HSE06 predicts that oxygen vacancy, low-density amorphous InGaZnO₄, 5.53 g/cc (realization no. 3 of the 168-atom cell, electron chemical potential at the CBM, atomic reference ½O₂) (remark: a learned potential made the glass; not checked against measurements; corrected for the glass's own relaxation) has a combined formation (lowest) and long-range migration energy, E_f + E_b, in the +2 charge state of 3.71 eV.